Task: estimate the r²SCAN molecular dynamics result for a recoiling Se atom in WSe2 (2H polytype, bonded to 3 W, 150-atom cell at 0 K, at r2SCAN+rVV10's lattice, kicked about 3° off [10-10], 65° from pointing at a bonded neighbour, on a line that passes 1.5 Å from the W atom 3.9 Å ahead, one trajectory after a recoil of 51.4 eV).
Answer: potential energy over the perfect crystal's (at 6.06 fs) 2.17 eV, potential energy over the perfect crystal's (at 8.12 fs) 3.62 eV, potential energy over the perfect crystal's (at 12.34 fs) 7.32 eV, potential energy over the perfect crystal's (at 19.1 fs) 14.95 eV, potential energy over the perfect crystal's (at 27.01 fs) 20.03 eV and potential energy over the perfect crystal's (at 41.42 fs) 15.79 eV

Task: estimate the HSE06 on r²SCAN geometries result for the Te primary knock-on atom (PKA) in Sb2Te3 (tetradymite-type (R-3m), 3-fold Sb coordination of the PKA, 140 atoms, 0 K, r2SCAN+rVV10 lattice constants, PKA launched ~3° from the bond vector to one neighbour, 3° from the nearest PKA→neighbour bond vector, polar angle 53° from c, passing 0.2 Å from the Sb atom 3.0 Å along its path, one run with E_PKA = 35.7 eV) (remark: not checked against measurements).
Answer: potential energy over the perfect crystal's (at the trajectory's highest frame) 18.57 eV